- bixbyite In2O3 (space group Ia-3), Pt on In's site, S6-symmetric In site, charge +2, 1 unpaired electron, no free-carrier scattering: r2SCAN + T-matrix and Boltzmann transport (remark: this method missed its lab check on dopants that give free carriers; the defect's scattering is probably a little low; leaves out scattering by the defect's spin or reorientation; sensitive to a small gap between the defect's levels) κ<sub>L</sub> at 300 K with 1 × 10¹⁷ defects/cm³ 13.4 W/mK, 300 K lattice thermal conductivity at a defect density of 1E18 cm-3 13.4 W/mK, lattice thermal conductivity at 300 K for a defect concentration of 1 × 10¹⁹ cm⁻³ 13.3 W/mK, lattice contribution to the thermal conductivity at 300 K with 1 × 10²⁰ defects per cm³ 12.3 W/mK, lattice thermal conductivity at 300 K for a defect concentration of 1 × 10²¹ cm⁻³ 8.22 W/mK
- beta-Si<sub>3</sub>N<sub>4</sub>, phosphorus-on-nitrogen substitution, 6h N site, charge -2, P relaxed off the site, no free-carrier scattering, 1e20 defects/cm³, averaged over directions: HSE06 (partly with r2SCAN force constants) + T-matrix and Boltzmann transport (remark: the same calculation in r2SCAN missed its lab check on dopants that give free carriers; the defect's scattering is probably a little low; this method makes the pure crystal's conductivity far too high) lattice thermal conductivity (T = 300 K, boundary mean free path Λ<sub>b</sub> = 20 nm) 15.6 W/mK, lattice thermal conductivity (T = 300 K, boundary mean free path Λ<sub>b</sub> = 100 nm) 27.9 W/mK, lattice thermal conductivity (T = 300 K, boundary mean free path Λ<sub>b</sub> = 1000 nm) 48.8 W/mK
- sphalerite ZnTe, interstitial hydrogen atom, charge -1, no free-carrier scattering, 1e20 defects/cm³: PBEsol (partly with r2SCAN force constants) + T-matrix and Boltzmann transport (remark: the same calculation in r2SCAN missed its lab check on dopants that give free carriers; the defect's scattering is probably a little low; rough, as an atom is too loosely held to be harmonic) lattice thermal conductivity (T = 300 K, boundary mean free path Λ<sub>b</sub> = 20 nm) 2.18 W/mK, lattice thermal conductivity (T = 300 K, boundary mean free path Λ<sub>b</sub> = 100 nm) 3.85 W/mK, lattice thermal conductivity (T = 300 K, boundary mean free path Λ<sub>b</sub> = 1000 nm) 5.91 W/mK
- cubic C (space group Fd-3m, no. 227), interstitial copper atom, charge -2, 1 unpaired electron, no free-carrier scattering: HSE06 (partly with r2SCAN force constants) + T-matrix and Boltzmann transport (remark: the same calculation in r2SCAN missed its lab check on dopants that give free carriers; leaves out scattering by the defect's spin or reorientation; rough, as it's largely extrapolated to long waves; from a small supercell, whose images affect the defect strongly) lattice thermal conductivity at 300 K for a defect concentration of 1 × 10²¹ cm⁻³ 104 W/mK
- wurtzite ZnO, antimony-on-zinc substitution, charge +2, 1 unpaired electron, no free-carrier scattering, 1e20 defects/cm³: PBEsol (partly with r2SCAN force constants) + T-matrix and Boltzmann transport (remark: the same calculation in r2SCAN missed its lab check on dopants that give free carriers; the defect's scattering is probably a little low; leaves out scattering by the defect's spin or reorientation) κ<sub>lat</sub> perpendicular to c at 300 K 21.5 W/mK, lattice contribution to the thermal conductivity in the c direction at 300 K 21.8 W/mK
- cubic GaAs, interstitial chromium atom, charge +1, 5 unpaired electrons, no free-carrier scattering, 1e20 defects/cm³: PBEsol (partly with r2SCAN force constants) + T-matrix and Boltzmann transport (remark: the same calculation in r2SCAN missed its lab check on dopants that give free carriers; the defect's scattering is probably a little low; leaves out scattering by the defect's spin or reorientation) lattice thermal conductivity (T = 300 K, boundary mean free path Λ<sub>b</sub> = 20 nm) 4.74 W/mK, lattice thermal conductivity (T = 300 K, boundary mean free path Λ<sub>b</sub> = 100 nm) 8.79 W/mK, lattice thermal conductivity (T = 300 K, boundary mean free path Λ<sub>b</sub> = 1000 nm) 14.8 W/mK
- ZB InP, interstitial gold atom, charge +1, no free-carrier scattering, 1e20 defects/cm³: HSE06 (partly with r2SCAN force constants) + T-matrix and Boltzmann transport (remark: the same calculation in r2SCAN missed its lab check on dopants that give free carriers; the defect's scattering is probably a little low; rough, as an atom is too loosely held to be harmonic) LTC at 300 K with the defect modelled as massless and altering only the interatomic force constants 22.1 W/mK
- monoclinic ZrO<sub>2</sub> (space group P2<sub>1</sub>/c, no. 14), silicon-on-zirconium substitution, neutral, Si relaxed off the site, 1e20 defects/cm³, averaged over directions: PBEsol (partly with r2SCAN force constants) + T-matrix and Boltzmann transport (remark: the same calculation in r2SCAN missed its lab check; the host's anharmonic force constants fit less well than usual) lattice thermal conductivity (T = 300 K, boundary mean free path Λ<sub>b</sub> = 20 nm) 4.29 W/mK, lattice thermal conductivity (T = 300 K, boundary mean free path Λ<sub>b</sub> = 100 nm) 5.94 W/mK, lattice thermal conductivity (T = 300 K, boundary mean free path Λ<sub>b</sub> = 1000 nm) 7.68 W/mK
- 3C-SiC, titanium-on-carbon substitution, charge +1, 1 unpaired electron, Ti relaxed off the site, like an interstitial beside a vacancy, no free-carrier scattering, 1e20 defects/cm³: PBEsol (partly with r2SCAN force constants) + T-matrix and Boltzmann transport (remark: the same calculation in r2SCAN missed its lab check on dopants that give free carriers; the defect's scattering is probably a little low; leaves out scattering by the defect's spin or reorientation; may not be converged in the phonon mesh; from a small supercell, whose images affect the defect strongly; sensitive to a small gap between the defect's levels) LTC at 300 K with the defect modelled solely by changes in interatomic force constants 196 W/mK
- cubic ZnSe, hydrogen-on-selenium substitution, charge +1, H relaxed off the site, no free-carrier scattering, 1e20 defects/cm³: r2SCAN + T-matrix and Boltzmann transport (remark: this method missed its lab check on dopants that give free carriers; the defect's scattering is probably a little low) lattice thermal conductivity (T = 300 K, boundary mean free path Λ<sub>b</sub> = 20 nm) 3.03 W/mK, lattice thermal conductivity (T = 300 K, boundary mean free path Λ<sub>b</sub> = 100 nm) 4.95 W/mK, lattice thermal conductivity (T = 300 K, boundary mean free path Λ<sub>b</sub> = 1000 nm) 7.40 W/mK
- wurtzite GaN, silicon-on-nitrogen substitution, neutral, 1 unpaired electron, 1e20 defects/cm³: PBEsol (partly with r2SCAN force constants) + T-matrix and Boltzmann transport (remark: the same calculation in r2SCAN missed its lab check; leaves out scattering by the defect's spin or reorientation; the change in the bonds probably reaches beyond the atoms calculated; from a small supercell, whose images affect the defect strongly) κ<sub>lat</sub> perpendicular to c at 300 K 73.2 W/mK, lattice contribution to the thermal conductivity in the c direction at 300 K 81.3 W/mK
- wurtzite AlN (space group P6<sub>3</sub>mc, no. 186), cobalt-on-aluminum substitution, charge +1, 5 unpaired electrons, no free-carrier scattering, averaged over directions: r2SCAN + T-matrix and Boltzmann transport (remark: this method missed its lab check on dopants that give free carriers; the defect's scattering is probably a little low; leaves out scattering by the defect's spin or reorientation) κ<sub>L</sub> at 300 K with 1 × 10¹⁷ defects/cm³ 344 W/mK, 300 K lattice thermal conductivity at a defect density of 1E18 cm-3 340 W/mK, lattice thermal conductivity at 300 K for a defect concentration of 1 × 10¹⁹ cm⁻³ 305 W/mK, lattice contribution to the thermal conductivity at 300 K with 1 × 10²⁰ defects per cm³ 189 W/mK, lattice thermal conductivity at 300 K for a defect concentration of 1 × 10²¹ cm⁻³ 74.9 W/mK
- ZB InAs, manganese-on-indium substitution, charge -1, 5 unpaired electrons, no free-carrier scattering, 1e20 defects/cm³: HSE06 (partly with r2SCAN force constants) + T-matrix and Boltzmann transport (remark: the same calculation in r2SCAN missed its lab check on dopants that give free carriers; the defect's scattering is probably a little low; leaves out scattering by the defect's spin or reorientation; the change in the bonds probably reaches beyond the atoms calculated) lattice thermal conductivity (T = 300 K, boundary mean free path Λ<sub>b</sub> = 20 nm) 3.13 W/mK, lattice thermal conductivity (T = 300 K, boundary mean free path Λ<sub>b</sub> = 100 nm) 6.72 W/mK, lattice thermal conductivity (T = 300 K, boundary mean free path Λ<sub>b</sub> = 1000 nm) 13.5 W/mK
- α-Al<sub>2</sub>O<sub>3</sub> (space group R-3c, no. 167), interstitial iron atom, charge +3, 1 unpaired electron, no free-carrier scattering, 1e20 defects/cm³: PBEsol (partly with r2SCAN force constants) + T-matrix and Boltzmann transport (remark: the same calculation in r2SCAN missed its lab check on dopants that give free carriers; the defect's scattering is probably a little low; leaves out scattering by the defect's spin or reorientation; sensitive to a small gap between the defect's levels) κ<sub>lat</sub> perpendicular to c at 300 K 26.2 W/mK, lattice contribution to the thermal conductivity in the c direction at 300 K 26.5 W/mK
- beta-Ga2O3 (space group C2/m), Mn on Ga's site, octahedral Ga site, charge +1, 3 unpaired electrons, no free-carrier scattering, 1e20 defects/cm³, axes b < c < a: HSE06 (partly with r2SCAN force constants) + T-matrix and Boltzmann transport (remark: the same calculation in r2SCAN missed its lab check on dopants that give free carriers; the defect's scattering is probably a little low; leaves out scattering by the defect's spin or reorientation) κ<sub>ph</sub> (∥ a, 300 K) 11.8 W/mK, κ<sub>ph</sub> (∥ b, T = 300 K) 18.9 W/mK, lattice thermal conductivity κ<sub>L</sub> along c* at 300 K 15.9 W/mK
- rutile GeO<sub>2</sub>, interstitial magnesium atom, charge +2, no free-carrier scattering, averaged over directions: HSE06 (partly with r2SCAN force constants) + T-matrix and Boltzmann transport (remark: the same calculation in r2SCAN missed its lab check on dopants that give free carriers; the defect's scattering is probably a little low) κ<sub>L</sub> at 300 K with 1 × 10¹⁷ defects/cm³ 52.4 W/mK, 300 K lattice thermal conductivity at a defect density of 1E18 cm-3 52.0 W/mK, lattice thermal conductivity at 300 K for a defect concentration of 1 × 10¹⁹ cm⁻³ 48.4 W/mK, lattice contribution to the thermal conductivity at 300 K with 1 × 10²⁰ defects per cm³ 33.7 W/mK, lattice thermal conductivity at 300 K for a defect concentration of 1 × 10²¹ cm⁻³ 14.9 W/mK
- diamond cubic Si, substitutional chlorine atom, charge +2, 1 unpaired electron, no free-carrier scattering, 1e20 defects/cm³: r2SCAN + T-matrix and Boltzmann transport (remark: this method missed its lab check on dopants that give free carriers; leaves out scattering by the defect's spin or reorientation; rough, as an atom is too loosely held to be harmonic; its structure depends on the supercell's size) phonon thermal conductivity at 300 K with the defect's mass mismatch but unchanged force constants 159 W/mK, LTC at 300 K with the defect modelled solely by changes in interatomic force constants 45.2 W/mK